| Crystal | Symmetry | Case | Method | Result | measured |
|---|---|---|---|---|---|
| In₂Al₂SeS₃ | No. 8 | Cm order with 40% unlike pairs | r²SCAN | length of lattice vector a 10.79 angstrom; cell parameter along the b axis 5.815 angstrom; unit-cell parameter c 6.822 angstrom; crystallographic density Dx 3.569 g/cm³; average distance from each atom to its closest neighbor 2.392 angstrom | - |
| Ba₂IrAu | No. 160 | +2.4% biaxial strain in the (0001) plane | r²SCAN | length of lattice vector a 4.707 angstrom; unit-cell parameter c 25.15 angstrom; crystallographic density Dx 6.854 g/cm³; average distance from each atom to its closest neighbor 3.037 angstrom; distance from gold to the closest atom in its first coordination shell 2.717 angstrom; longest Au bond length in the first coordination shell 2.717 angstrom | - |
| C₂HCl₅ | No. 62 | - | HSE06+D3 | length of lattice vector a 10.62 angstrom; cell parameter along the b axis 10.86 angstrom; unit-cell parameter c 6.344 angstrom; crystallographic density Dx 1.837 g/cm³; average distance from each atom to its closest neighbor 1.563 angstrom; distance from carbon to the closest atom in its first coordination shell 1.089 angstrom | - |
| Hf₅ZrGa₂O₂ | No. 38 | - | r²SCAN | length of lattice vector a 8.635 angstrom; cell parameter along the b axis 3.406 angstrom; unit-cell parameter c 11.11 angstrom; crystallographic density Dx 11.74 g/cm³; average distance from each atom to its closest neighbor 2.363 angstrom | - |
| Pt3Pd2In | Fddd | at 5 GPa | r²SCAN | length of lattice vector a 5.640 angstrom; cell parameter along the b axis 7.840 angstrom; unit-cell parameter c 16.77 angstrom; crystallographic density Dx 16.35 g/cm³; average distance from each atom to its closest neighbor 2.758 angstrom; distance from indium to the closest atom in its first coordination shell 2.771 angstrom | - |
| cubic dimanganese trioxide | - | - | r²SCAN | length of lattice vector a 9.419 angstrom; crystallographic density Dx 5.020 g/cm³; average distance from each atom to its closest neighbor 1.921 angstrom | a = 9.44 Å (D5_3 (bixbyite type), diffraction), density = 5.032 g/cm³ (bixbyite, Tl2O3 type, 298 K, X-ray density) |
| La₂Mo₂C₃ | No. 12 | - | r²SCAN | length of lattice vector a 12.45 angstrom; cell parameter along the b axis 3.481 angstrom; unit-cell parameter c 6.004 angstrom; crystallographic density Dx 7.251 g/cm³; average distance from each atom to its closest neighbor 2.220 angstrom; angle between the a and c axes of the conventional cell 117.1 deg | - |
| V₆GaIr | No. 200 | - | r²SCAN | length of lattice vector a 4.756 angstrom; crystallographic density Dx 8.758 g/cm³; average distance from each atom to its closest neighbor 2.428 angstrom | - |
| Ta₂NiAs | No. 11 | +2% biaxial strain in the (100) plane | r²SCAN | length of lattice vector a 5.046 angstrom; cell parameter along the b axis 3.652 angstrom; unit-cell parameter c 7.193 angstrom; crystallographic density Dx 13.27 g/cm³; average distance from each atom to its closest neighbor 2.445 angstrom; distance from tantalum to the closest atom in its first coordination shell 2.553 angstrom | - |
| selenium hexafluoride | No. 229 | at 6 GPa | HSE06+D3 | length of lattice vector a 5.617 angstrom; crystallographic density Dx 3.617 g/cm³; average distance from each atom to its closest neighbor 1.684 angstrom; mean bond length between the Se site and its 6 nearest neighbours 1.684 angstrom | - |
| TaV5Rh2 | P-4m2 | +1% biaxial strain in the (001) plane | r²SCAN | length of lattice vector a 4.855 angstrom; unit-cell parameter c 4.844 angstrom; crystallographic density Dx 9.328 g/cm³; average distance from each atom to its closest neighbor 2.480 angstrom; distance from rhodium to the closest atom in its first coordination shell 2.681 angstrom; longest Rh bond length in the first coordination shell 2.745 angstrom | - |
| MoCo₄Ni₃ | No. 139 | at 6 GPa | GGA-PBEsol | length of lattice vector a 3.507 angstrom; unit-cell parameter c 13.73 angstrom; crystallographic density Dx 9.981 g/cm³; average distance from each atom to its closest neighbor 2.425 angstrom; mean bond length between the Co site and its 12 nearest neighbours 2.463 angstrom | - |
| KAcCl₄ | No. 123 | - | HSE | length of lattice vector a 4.992 angstrom; unit-cell parameter c 7.458 angstrom; crystallographic density Dx 3.644 g/cm³; average distance from each atom to its closest neighbor 3.050 angstrom | - |
| LuScTa₂O₈ | No. 3 | - | r²SCAN | length of lattice vector a 4.919 angstrom; cell parameter along the b axis 5.714 angstrom; unit-cell parameter c 5.180 angstrom; crystallographic density Dx 8.103 g/cm³; average distance from each atom to its closest neighbor 1.966 angstrom; angle between the a and c axes of the conventional cell 92.49 deg | - |
| PdO₂F₅ | No. 1 | -1.2% uniaxial strain along [001] | r2SCAN+D3(BJ) | length of lattice vector a 3.981 angstrom; cell parameter along the b axis 4.789 angstrom; unit-cell parameter c 6.108 angstrom; crystallographic density Dx 3.971 g/cm³; average distance from each atom to its closest neighbor 1.730 angstrom; distance from fluorine to the closest atom in its first coordination shell 1.897 angstrom | - |
| Ti₄GeC₂P | No. 187 | +1% uniaxial strain along [11-20] | r²SCAN | length of lattice vector a 3.148 angstrom; unit-cell parameter c 12.12 angstrom; crystallographic density Dx 5.066 g/cm³; average distance from each atom to its closest neighbor 2.261 angstrom; distance from germanium to the closest atom in its first coordination shell 2.742 angstrom; longest Ge bond length in the first coordination shell 2.745 angstrom | - |